Calculated properties

Q: What does HSE06@PBE give for Hf3ZrSe8 (C2/m) (remark: doubtful: the gap is so narrow that the bands may be crossed or inverted)?
A: The theoretical E_gap is 0.08 eV.

Q: What does PBE0@PBE give for a nanosheet of indium monosulfide (in-plane εxx = εyy = -1.5%)?
A: The theoretical E_gap is 3.73 eV.

Task: estimate the DFT-PBEsol result for CrFeB₄ (P6̄m2) (remark: without LO-TO splitting).
Answer: ω_max(Γ) 772 1/cm

Task: estimate the DFT (r2SCAN) result for AlGa₂SbAs₂ (P3m1) (remark: doubtful: the gap is so narrow that the bands may be inverted).
Answer: effective mass of electrons 0.07 m0

Task: estimate the DFT (r2SCAN) result for BaAl₂ZrO₆ (R32) (remark: doubtful: it includes the strain energy of another functional's geometry).
Answer: E_f -3.18 eV atom⁻¹

Q: What does MACE-MPA-0 (machine-learned potential) give for MoSiC₂ (P6₃mc) (remark: without LO-TO splitting)?
A: The ω_max(Γ) is 659 1/cm.

Q: What does SevenNet-l3i5 (machine-learned potential) give for Hf₃Zr₃Ti₂O₁₆ (C2) (remark: without LO-TO splitting)?
A: The ω_max(Γ) is 756 1/cm.

Task: estimate the DFT (LDA) result for ordered Ge₂.₅Si₀.₅N₄ (F4̄3m) (+1.5% strain along [001], no Poisson relaxation).
Answer: harmonic mean of the directional hole effective masses 0.714 m0

Q: What does DFT-PBE give for MgGeSn2N4 (C2) (+1.5% shear strain between [001] and [010])?
A: The harmonic mean of the directional hole effective masses is 0.837 m0, the E(ε) − E(0) is 0.350 meV atom⁻¹ and the shear stress is 0.494 GPa.

Task: estimate the PET-OMat-S (machine-learned potential) result for rock-salt MgSe (Fm-3m) (remark: without LO-TO splitting).
Answer: ω_max(Γ) 177 1/cm

Task: estimate the DFT (r2SCAN) result for L12 Pt3Ag (Pm-3m).
Answer: volumetric mass density 18.36 g/cc, avg. NN distance rNN 2.809 Å, unit cell dimension a 3.972 Å and average Ag-site bond length (12 nearest neighbors) 2.809 Å
As measured, it has a = 3.89 Å (L1_2).

Task: estimate the GFN1-xTB (tight binding) result for Ga4AlP5 (Imm2) (-2.4% biaxial strain in the (001) plane).
Answer: E(ε) − E(0) 9.062 meV atom⁻¹ and mean in-plane normal stress in the tension-positive convention -2.801 GPa

Q: What does r²SCAN+rVV10 give for CuMnO2 (P-1) (at 4.5 GPa)?
A: The effective mass of electrons is 0.98 m0.

Task: estimate the DFT-PBEsol result for GeSi3C4 (P3m1).
Answer: low-frequency dielectric constant 10.7

Q: What does DFT-PBE give for HfZrN2 (P-6m2) (+0.8% biaxial strain in the (0001) plane)?
A: The density of states within about 0.2 eV of the Fermi energy is 0.247 states/eV per atom.

Q: What does DFT-PBE give for Nb₄NiSi (P4/mcc)?
A: The volume per atom is 16.1 A^3/atom.

Task: estimate the DFT (r2SCAN) result for CrReS₆ (P4/m) (at 10 GPa).
Answer: volume per atom 18.0 A^3/atom

Task: estimate the DFT-PBE result for Sr₆N₂BiP (Fm3̄m).
Answer: effective mass of electrons 0.26 m0

Q: What does DFT (r2SCAN) give for CoNiSnSi (P4mm) ((001) plane strained biaxially by -1.5%, remaining dimensions unchanged) (remark: doubtful)?
A: The density of states within about 0.2 eV of the Fermi energy is 0.503 states/eV per atom.

Q: What does DFT-PBEsol give for CrReO6 (P4/mmm) (at 5 GPa)?
A: The electronic DOS g(EF) is 0.293 states/eV per atom.

Q: What does DFT (r2SCAN) give for Sr2PdAu3Ge4 (I212121)?
A: The E_f is -0.57 eV atom⁻¹.

Q: What does DFT-PBE give for a nanosheet of gallium(II) sulfide (in-plane εxx = εyy = +4.8%)?
A: The conduction band minimum below the vacuum level is 4.77 eV.

Q: What does PBE+U give for RbCrV₂O₇ (P2/c)?
A: The E_f is -2.37 eV atom⁻¹.

Q: What does r²SCAN+rVV10 give for Pb₃Zr₂O₇ (I4/mmm)?
A: The volume per atom is 15.0 A^3/atom.

Q: What does GFN1-xTB (tight binding) give for ordered In₀.₅Ga₀.₅P (P3m1)?
A: The volume per atom is 24.1 A^3/atom.

Q: What does DFT-PBE give for Na₈CrAs₄ (Fd3̄m)?
A: The unit cell dimension a is 13.77 Å.

Q: What does DFT (LDA) give for NbPtNi (Imm2)?
A: The bulk elastic modulus is 267 GPa.

Q: What does PBE+D3(BJ) give for half-Heusler MgAuSn (F4̄3m)?
A: The elastic stiffness constant C44 is 22.01 GPa, the Poisson's ratio νH in the Hill approximation is 0.358, the isotropic aggregate VP is 3.532 km/s, the transverse sound velocity vt of the polycrystalline aggregate is 1.660 km/s and the ΘD (elastic) is 197.1 K.

Task: estimate the GW (G0W0 from PBE) result for LaScAl₂O₆ (R32).
Answer: theoretical E_gap 6.09 eV

Q: What does optB88-vdW give for LiNiAl₂ (Fm3̄m) (lattice fixed to that of LiIrAl₂)?
A: The net magnetic moment μ is 0.00 μB/atom.

Task: estimate the PET-OMAD-S (machine-learned potential) result for γ-titanium aluminide (P4/mmm).
Answer: Voigt–Reuss–Hill shear modulus 61.61 GPa, Hill-averaged Young's modulus 155.2 GPa, Poisson's ratio νH in the Hill approximation 0.259, isotropic aggregate VP 6.936 km/s, transverse sound velocity vt of the polycrystalline aggregate 3.954 km/s and ΘD (elastic) 521.8 K
When TiAl (γ, P4/mmm) is measured, the shear modulus is 75.7 GPa (298 K), the Young's modulus is 170 GPa (298 K, approximate) and the Poisson's ratio is 0.238.

Task: estimate the DFT-PBEsol result for TaWRh₆ (P4/mmm) (lattice fixed to that of TaWCo₆).
Answer: density of states within about 0.2 eV of the Fermi energy 0.415 states/eV per atom